First-principles data

SnHf2S5Te (P3m1, No. 156) was studied in r2SCAN+D3(BJ), where its ΔEf equals -1.3 eV atom⁻¹.
NiCo3 (P6_3/mmc, No. 194) was studied in SCAN+rVV10, where its ΔEf equals 0.0 eV atom⁻¹.
Within MACE-MPA-0 (machine-learned potential), Cs4TiO4 (C2/m) (remark: doubtful: it relaxed to a cell whose proportions differ from the given one's by over 8%) is found to have a ΔEf of -1.8 eV atom⁻¹.
LuY3Ca2O8 (Cm, No. 8) was studied in MACE-MPA-0 (machine-learned potential), where its ΔEf equals -3.5 eV atom⁻¹.